## Cd8S2Te3Se3 in P1
HSE results
mean distance from Te to its 4 nearest neighbours: 2.826 Å